{"formula": "zircon-type HfSiO₄", "case": "Ir substitutional on Hf", "xc": "HSE06", "remark": "this charge state isn't settled", "nearest-neighbour Ir–O distance, charge state -3 [Å]": 2.07, "Ir displacement from the ideal lattice site, charge state -3 [Å]": 0.71, "nearest-neighbour Ir–O distance, charge state -5 [Å]": 2.07, "Ir displacement from the ideal lattice site, charge state -5 [Å]": 0.76}
{"formula": "Dy2 O3", "sg": "Ia3̄, no. 206", "case": "Ir substitutional on Dy, at the 8a Wyckoff position with 6 O nearest neighbours, average distance 2.28 Å", "xc": "DD-RSH-CAM", "remark": "this charge state isn't settled", "nearest-neighbour Ir–O distance, charge state 0 [Å]": 2.12, "Ir displacement from the ideal lattice site, charge state 0 [Å]": 0.00, "nearest-neighbour Ir–O distance, charge state -1 [Å]": 2.15, "Ir displacement from the ideal lattice site, charge state -1 [Å]": 0.00, "nearest-neighbour Ir–O distance, charge state -3 [Å]": 1.97, "Ir displacement from the ideal lattice site, charge state -3 [Å]": 1.29}
{"formula": "rhombohedral BaTiO₃", "sg": "R3m, no. 160", "case": "Ir substitutional on Ba", "xc": "DD-RSH-CAM", "nearest-neighbour Ir–O distance, charge state +2 [Å]": 1.91, "Ir displacement from the ideal lattice site, charge state +2 [Å]": 1.15, "nearest-neighbour Ir–O distance, charge state +1 [Å]": 1.92, "Ir displacement from the ideal lattice site, charge state +1 [Å]": 1.00, "nearest-neighbour Ir–O distance, charge state 0 [Å]": 1.97, "Ir displacement from the ideal lattice site, charge state 0 [Å]": 1.52}
{"formula": "O4 Sn1 Zn2", "sg": "P4₁22, no. 91", "case": "Ir substitutional on Zn, at the 4a Wyckoff position with 6 O nearest neighbours, average distance 2.13 Å", "xc": "r2SCAN", "nearest-neighbour Ir–O distance, charge state +3 [Å]": 1.96, "Ir displacement from the ideal lattice site, charge state +3 [Å]": 0.10, "nearest-neighbour Ir–O distance, charge state +2 [Å]": 2.01, "Ir displacement from the ideal lattice site, charge state +2 [Å]": 0.11, "nearest-neighbour Ir–O distance, charge state +1 [Å]": 2.07, "Ir displacement from the ideal lattice site, charge state +1 [Å]": 0.12}
{"formula": "B-Nb₂O₅", "sg": "C2/c, no. 15", "case": "Ir substitutional on Nb", "xc": "DD-RSH-CAM", "nearest-neighbour Ir–O distance, charge state 0 [Å]": 1.76, "Ir displacement from the ideal lattice site, charge state 0 [Å]": 0.20, "nearest-neighbour Ir–O distance, charge state -1 [Å]": 1.89, "Ir displacement from the ideal lattice site, charge state -1 [Å]": 0.21, "nearest-neighbour Ir–O distance, charge state -2 [Å]": 1.96, "Ir displacement from the ideal lattice site, charge state -2 [Å]": 0.24}